Task: estimate the r2SCAN with HSE06 band edges result for interstitial hydrogen (H_i) in BaRh2Si9 [C2/c] (defect formation energy minimized over growth conditions).
Answer: formation energy with Fermi level in mid gap 1.07 eV

Q: What does DFT-HSE06 give for a native selenium interstitial (Se_i) in ordered MgTe0.5Se0.5 [I-42d]?
A: The transition level above valence band (+1/0) is 0.56 eV, the transition level below conduction band (+1/0) is 2.71 eV, the transition level above valence band (0/-2) is 2.63 eV and the transition level below conduction band (0/-2) is 0.64 eV.

Q: What does DFT-r2SCAN give for the (10-10) surface of ErPtIn [P-62m] (ending in Er over Pt)?
A: The work function is 3.7 eV.

Task: estimate the r2SCAN+rVV10 result for huangite CaAl6(SO4)4(OH)12.
Answer: energy above hull 0.0 meV/atom, cohesive energy 4.90 eV/atom and density 2.85 g/cm³

Task: estimate the r2SCAN with HSE06 band edges result for a native oxygen interstitial (O_i) in Ag2Ta4O11 [R-3c] (remark: further charges may be stable).
Answer: unpaired electrons (charge +2) 0.00, unpaired electrons (charge +1) 1, unpaired electrons (charge 0) 0.00 and unpaired electrons (charge -2) 0.00

Task: estimate the DFT-HSE06 result for the (110) surface of AgAlGeO4 [I-4] (ending in O over Ge, from the bulk band edges).
Answer: ionization energy 8.4 eV

Q: What does r2SCAN with HSE06 band edges give for Zr on Er's site in NaErO2 [C2/c] (site 4e at 0 0.31 0.25, in the growth that favours it most) (remark: further charges may be stable)?
A: The formation energy with Fermi level at valence band top (charge +1) is -3.86 eV, the formation energy with Fermi level at valence band top (charge -1) is 7.08 eV and the formation energy with Fermi level at valence band top (charge -2) is 13.14 eV.

Task: estimate the DFT-r2SCAN result for the (110) surface of Hf2ZrN [Cmmm] (terminated by Zr over Hf).
Answer: work function 3.1 eV

Experiment gives Cu2ZnSnS4 (I-4) an ionisation energy of 5.28 eV (single crystal, XPS).
Task: estimate the DFT-HSE06 result for the (110) surface of Cu2ZnSnS4 [I-4] (ending in CuSnS2 over S, from the bulk band edges).
Answer: ionization energy 5.6 eV

Task: estimate the r2SCAN with HSE06 band edges result for Ba2Mg3F10 [C2/m] (remark: only lower bounds).
Answer: p type limit above valence band 0.39 eV

Q: What does DFT-r2SCAN give for the (120) surface of wurtz-stannite Cu2CdSiSe4 (terminated by CuSe over CdSe and Se)?
A: The surface energy is 0.2 J/m2.

Q: What does DFT-r2SCAN give for the (0001) surface of V3S4 [P63/m] (terminated by V3S4 over V3S4)?
A: The outer atoms move out from slab middle (V) is -0.40 Å.

Task: estimate the DFT-r2SCAN result for the (11-21) surface of LuAgPb [P-62m] (terminated by a half layer of AgPb over Lu).
Answer: work function 3.9 eV

Q: What does DFT-r2SCAN give for a random alloy of Y3Ru0.25Rh0.75 [Pnma]?
A: The mixing energy is 2.2 meV/atom, the interaction parameter is 0.047 eV per shared site, the net spin moment is 0.10 μB/atom, the density is 5.64 g/cm³ and the volume above Vegard's law is 0.1 %.

Task: estimate the DFT-HSE06 result for the (100) surface of Ba3CaO4 [Amm2] (ending in Ba2O2 over BaCaO2, from the bulk band edges).
Answer: ionization energy 3.3 eV

Task: estimate the r2SCAN+U result for the (20-1) surface of double perovskite Sr2NiTeO6 [C2/m] (ending in half a plane of Ni over SrO2).
Answer: empty surface states below conduction bottom 0.20 eV and tensile surface stress averaged over directions -1.0 N/m

Q: What does DFT-r2SCAN give for the (10-10) surface of SrPd3Al2 [P6/mmm] (ending in Al over 2 Pd)?
A: The work function is 4.2 eV.

Q: What does DFT-r2SCAN give for the (001) surface of URhGa5 [P4/mmm] (terminated by a half layer of Rh over 2 Ga)?
A: The work function is 4.5 eV.

Q: What does r2SCAN with HSE06 band edges give for dysprosium on the cadmium site (DyCd) in ordered Cd0.2Zn0.8O [I-4m2] (defect formation energy minimized over growth conditions)?
A: The formation energy with Fermi level in mid gap is -0.37 eV.

Q: What does r2SCAN+rVV10 with HSE06 band edges give for S on Se's site in W2MoSe2S4 [P-6m2] (in the growth that favours it most) (remark: Its formation energy is below zero at every Fermi level, so either the crystal takes up this defect in bulk, or a competing phase that would limit it isn't listed)?
A: The formation energy with Fermi level at valence band top (charge 0) is -0.11 eV.

Q: What does PBE0 give for a nitrogen–silicon divacancy (VN–VSi) in sinoite (Si2N2O) (remark: v_N–v_Si(-1) can rearrange into a lower defect; v_N–v_Si can rearrange into a lower defect)?
A: The transition level above valence band (0/-1) is 2.35 eV.

Task: estimate the r2SCAN with HSE06 band edges result for interstitial hydrogen (H_i) in BaSn2O3 [C2/c] (defect formation energy minimized over growth conditions).
Answer: formation energy with Fermi level in mid gap 1.09 eV

Q: What does DFT-r2SCAN give for the (101) surface of Sc6Ga2CO [P4/mmm] (terminated by ScGa over Sc2C and, on the other side, terminated by Sc2O over ScGa)?
A: The mean surface energy is 1.67 J/m² and the mean tensile surface stress averaged over directions is 1.3 N/m.

Q: What does DFT-HSE06 give for the (103) surface of BaYFe2O5 [P4/mmm] (terminated by O over Fe, O, YO0.5 (out of YO) and O, from the bulk band edges)?
A: The electron affinity is 2.9 eV.